{"compound": "methylated a-SiO2 (SiOCH model) with 2.8 Si-CH3 and 1.4 OH per nm²", "system": "triisobutylaluminium adsorbed, lateral cell area 1.45 nm², under 10 Pa of gas", "method": "transition-state theory on r2SCAN+rVV10", "remark": "not checked against measurements; crowded by its periodic images; one patch of a glass that a learned potential made; the slab may have a lower form", "log₁₀ of the equilibrium fractional surface coverage of the undissociated molecule at 250 °C, reactions excluded": -4.3}